Simulation summary

## KYPaS4 [Imma, no. 74]
r2SCAN+rVV10 results
hole eff. mass (b direction): 11 mₑ

## SrLaY2Ru [P4/mmm, no. 123]
r²SCAN results
incompressibility: 43 GPa

## SrPdGaGe2 [I-4m2, no. 119]
r²SCAN results
reflectance at 450 nm: 53 %
reflectance at 550 nm: 55 %
reflectance at 633 nm: 53 %
reflectance at 650 nm: 53 %

## CePd2As2 [I4/mmm]
r²SCAN results
d ln M/d ln V: 0.75
K: 108 GPa